Ba2TmInSe5 (Cmc21, No. 36), at 300 K / r²SCAN+rVV10 / median free path (heat carriers): 24 nm / median speed (heat carriers): 1.6 km/s / median lifetime (heat carriers): 14 ps
MnOSe (Pnma, No. 62), at 600 K / r²SCAN+rVV10 / median speed (heat carriers along the worst direction): 1.4 km/s / median lifetime (heat carriers along the worst direction): 39 ps
IrGe (Pnma, No. 62) / r2SCAN / rms displacement along one axis at 0 K (Ir): 0.031 Å / rms displacement along one axis at 0 K (Ge): 0.038 Å
Zn2Pd3O8 (C2/m, No. 12) / r2SCAN / electronic permittivity: 7.98 / ionic permittivity: 5.13 / refractive index: 2.82 / birefringence: 0.584 / reflectance below the gap: 0.228 / electronic polarisability: 24.4 Å³ per formula unit